DFT results

Task: estimate the r2SCAN result for the Nb$_2$ScO$_6$(100) surface (P2$_1$/c) (terminated by O over Nb).
Answer: electron work function 3.8 eV

Task: estimate the r2SCAN result for the (10-11) surface of Mg2Ni3P (R-3m) (ending in Ni2P over Mg).
Answer: electron work function 4.7 eV

Task: estimate the r2SCAN result for the (101) facet of PaP$_2$ (protactinium diphosphide) (P4/nmm) (terminated by P over P and Pa).
Answer: electron work function 4.7 eV

Q: What does r2SCAN give for the Tl$_3$Eu(100) surface (Pm$\bar{3}$m) (terminated by EuTl over 2 Tl)?
A: The electron work function is 2.9 eV.

Task: estimate the r2SCAN result for the CrNdOSe$_2$(100) surface (C2/m) (terminated by Se over 2 Cr).
Answer: electron work function 4.1 eV

Q: What does r2SCAN give for the Co$_2$YAsN(001) surface (Cmcm) (terminated by a half-occupied layer of YAs over Co)?
A: The electron work function is 3.5 eV.

Task: estimate the r2SCAN result for the Pd$_2$Y$_3$La$_2$(001) surface (C2/m) (terminated by Y over Pd).
Answer: electron work function 3.0 eV

Q: What does r2SCAN give for the (103) facet of TaAs (tantalum arsenide) (I4$_1$md) (terminated by As over TaAs)?
A: The electron work function is 4.8 eV.

Q: What does r2SCAN give for the Ga$_2$Rh$_4$MnMg(101) surface (P4/mmm) (terminated by a half-occupied layer of MgMn over 2 Rh)?
A: The electron work function is 3.9 eV.

Task: estimate the r2SCAN+rVV10 result for the NaCl-type scandium antimonide(100) surface (terminated by ScSb over ScSb).
Answer: electron work function 4.3 eV

Task: estimate the r2SCAN result for the Ir$_2$Nb$_5$Ti(110) surface (P$\bar{4}$m2) (terminated by 2 Nb over 2 Ir).
Answer: electron work function 3.8 eV

Task: estimate the r2SCAN result for the Pd$_3$Na$_2$O$_4$(011) surface (Immm) (terminated by a half-occupied layer of Pd over O).
Answer: electron work function 4.2 eV

Q: What does r2SCAN give for the Ta$_2$CN(100) surface (P4/mmm) (terminated by a half-occupied layer of TaC over TaN)?
A: The electron work function is 3.9 eV.

Task: estimate the r2SCAN result for the Co$_6$Si$_2$B(0001) surface (P$\bar{6}$2m) (terminated by Co$_3$Si$_2$ over Co$_3$B).
Answer: electron work function 4.2 eV

Q: What does r2SCAN give for the Ti$_2$Zr$_2$GeSi(100) surface (P4mm) (terminated by ZrTiSi over ZrTiGe)?
A: The electron work function is 3.8 eV.

Task: estimate the r2SCAN result for the Ru$_2$NdP$_2$(001) surface (I4/mmm) (terminated by P over 2 Ru).
Answer: electron work function 5.0 eV

Task: estimate the r2SCAN result for the Sc$_3$As$_2$S(10$\bar{1}$0) surface (P$\bar{3}$m1) (terminated by Sc (out of ScAs) over As (out of ScAs) and ScS).
Answer: electron work function 2.7 eV

Task: estimate the r2SCAN+rVV10 result for the (101) facet of InF (indium monofluoride) (P4/nmm) (terminated by F over In).
Answer: electron work function 3.9 eV

Q: What does r2SCAN give for the ZnNiGd(10$\bar{1}$0) surface (P$\bar{6}$2m) (terminated by Gd over Ni)?
A: The electron work function is 3.0 eV.

Q: What does r2SCAN give for the Co$_2$Ho$_3$Ge$_3$(001) surface (Cmcm) (terminated by HoGe over Ho)?
A: The electron work function is 3.2 eV.

Task: estimate the r2SCAN result for the VTi$_3$C$_4$(010) surface (Cmmm) (terminated by TiVC$_2$ over Ti$_2$C$_2$).
Answer: electron work function 4.2 eV

Q: What does r2SCAN give for the Rh$_2$YGe$_2$(001) surface (I4/mmm) (terminated by a half-occupied layer of Y over Ge)?
A: The electron work function is 2.9 eV.

Task: estimate the r2SCAN result for the Rh$_4$Mg$_4$Ca$_5$(100) surface (I4/m) (terminated by Rh over Mg).
Answer: electron work function 3.5 eV

Task: estimate the r2SCAN+rVV10 result for the In$_3$TeSe$_3$(10$\bar{1}$4) surface (R$\bar{3}$) (terminated by Se over In).
Answer: electron work function 5.1 eV